We ran r2SCAN+SOC on a La dopant on a Sc site (14-fold site) in Sc3CAs (Cmcm) (5.56% La substitution) and found that its DOS near EF (about ±0.4 eV) is 0.703 states/eV per atom. When a neutral Cu monovacancy (site 3 of 3) in Cu3Zn (C2/m) (32-atom supercell) is calculated with r2SCAN+D3(BJ)-ATM, the DOS near EF (about ±0.4 eV) is 0.264 states/eV per atom. We ran r2SCAN on a neutral Si monovacancy (site 2 of 5) in Zr2Ti6Si7Ge (Cm) (32-atom supercell) and found that its DOS near EF (about ±0.4 eV) is 0.506 states/eV per atom. When Mn6FeGaN2 (Fm-3m) is calculated with r2SCAN, the DOS near EF (about ±0.4 eV) is 0.521 states/eV per atom, the spin polarisation of the electronic states near the Fermi level is -37.02 % and the maximum site-projected spin moment is 3.143 μ_B. We ran LDA on a neutral Hf monovacancy (site 3 of 3) in ScHf5N6 (C2/m) (36-atom supercell) and found that its DOS near EF (about ±0.4 eV) is 0.217 states/eV per atom. When a neutral Ti monovacancy in Ti2Ta3Ge3 (P6_3/mcm) (32-atom supercell) is calculated with HSE06, the DOS near EF (about ±0.4 eV) is 0.546 states/eV per atom. When a neutral P vacancy in MnMoP2 (P63/mmc) (32-atom cell) is calculated with PBEsol, the DOS near EF (about ±0.4 eV) is 0.623 states/eV per atom, the spin polarisation of the electronic states near the Fermi level is -7.31 %, the total spin magnetic moment of the cell is 11.31 μ_B and the maximum site-projected spin moment is 1.861 μ_B. We ran r2SCAN+rVV10 on a Ni dopant on a Co site (site 1 of 4) in CoCu (R3m) (6.25% Ni substitution) and found that its DOS near EF (about ±0.4 eV) is 0.597 states/eV per atom, its spin polarisation of the electronic states near the Fermi level is -51.55 %, its total spin magnetic moment of the cell is 27.46 μ_B and its maximum site-projected spin moment is 1.923 μ_B. When a neutral Au interstitial in AuCu2Sn3 (P-3m1) (36-atom cell) is calculated with N12, the DOS near EF (about ±0.4 eV) is 0.319 states/eV per atom. When Ni substituting for Pt in BaMgPt2In (I-4m2) (10% Ni) is calculated with r2SCAN, the DOS near EF (about ±0.4 eV) is 0.475 states/eV per atom. We ran SOGGA on IrCuIn4 (P4/mmm) and found that its DOS near EF (about ±0.4 eV) is 0.441 states/eV per atom. We ran r2SCAN on a Nb dopant on a Ta site (site 2 of 3) in Ta6Mo (I4/mmm) (substitution level 1/30) and found that its DOS near EF (about ±0.4 eV) is 1.131 states/eV per atom. We ran r2SCAN+SOC on a Nb dopant on a Ta site in TaReSi (P31m) (substitution level 1/9) and found that its DOS near EF (about ±0.4 eV) is 0.532 states/eV per atom. We ran r2SCAN on VIn15 (Immm) (short dopant–dopant distance) and found that its DOS near EF (about ±0.4 eV) is 0.467 states/eV per atom, its spin polarisation of the electronic states near the Fermi level is 8.12 %, its total spin magnetic moment of the cell is 6.143 μ_B and its maximum site-projected spin moment is 2.989 μ_B. When Ta3WS6Te2 (P1) is calculated with BEEF-vdW, the DOS near EF (about ±0.4 eV) is 0.527 states/eV per atom. We ran PBEsol on Rh2Ni2AsP (P4mm) and found that its DOS near EF (about ±0.4 eV) is 0.232 states/eV per atom. When a neutral Bi self-interstitial in TaBi6O12 (R-3) (38-atom supercell) is calculated with WC, the DOS near EF (about ±0.4 eV) is 0.119 states/eV per atom. We ran HSE06 on Pb substituting for Nb (5-fold site) in γ-Nb4N3 (I4/mmm) (12.5% Pb) and found that its DOS near EF (about ±0.4 eV) is 0.322 states/eV per atom. We ran PBEsol on a neutral Rh-on-Mg antisite in MgRh2PdB (P4/mmm) (30-atom cell) and found that its DOS near EF (about ±0.4 eV) is 0.775 states/eV per atom. When a Hg dopant on a Tl site in Y3Tl (R-3m) (+0.75% (111) epitaxial strain, dopant fraction 1/9) is calculated with r2SCAN, the DOS near EF (about ±0.4 eV) is 1.234 states/eV per atom. When a neutral Ni monovacancy in Hf2ZrNi4Si4 (C2/m) (33-atom supercell) is calculated with HSE06, the DOS near EF (about ±0.4 eV) is 0.259 states/eV per atom. We ran optB88-vdW on a neutral Au vacancy (4-fold site) in Ca2Au3InAl4 (P-4m2) (30-atom cell) and found that its DOS near EF (about ±0.4 eV) is 0.439 states/eV per atom. When an As dopant on a N site (site 3 of 3) in Hf3ZrN3 (R3m) (substitution level 1/12) is calculated with HSE06, the DOS near EF (about ±0.4 eV) is 0.331 states/eV per atom. When BaSrPd2Zn2 (C2/m) is calculated with N12, the DOS near EF (about ±0.4 eV) is 0.421 states/eV per atom.